Simulation summary

* NbOF$_3$ (niobium oxide trifluoride) (Cm): r²SCAN, of the electrons alone double refraction 0.301, refr. index 1.749
* K4BeSb2 (R-3m): r²SCAN, of the electrons alone, at long wavelengths double refraction 0.261, refr. index 2.096
* LiAuS (Cmme): r²SCAN, of the electrons alone, at long wavelengths double refraction 0.453
* F6 K1 Li1 Si1 (F$\bar{4}$3m): r²SCAN, of the electrons alone, at long wavelengths double refraction 0.000, refr. index 1.379